{"compound": "near-interface Zn_Al in an a-Al2O3/a-InGa3Zn2O8 stack", "system": "2.0 Å from interface 2 in a-Al2O3, coordinated by 4 O", "method": "HISS", "remark": "one site in one model; shallow levels aren't counted", "stable charge state at the VBM of amorphous InGa3Zn2O8 [e]": 1, "equilibrium charge state at EF = EC in a-InGa3Zn2O8 [e]": -1}
{"compound": "near-interface N_O in an a-HfO2/a-InGa3Zn2O8 stack", "system": "distance from interface 1 into the amorphous InGa3Zn2O8: 2.3 Å", "method": "HISS", "remark": "one site in one model; shallow levels aren't counted; includes a wider rearrangement of the stack; a more oxidized form may be more stable; its depth differs with its charge", "stable charge state at the VBM of amorphous InGa3Zn2O8 [e]": 5, "equilibrium charge state at EF = EC in a-InGa3Zn2O8 [e]": -1}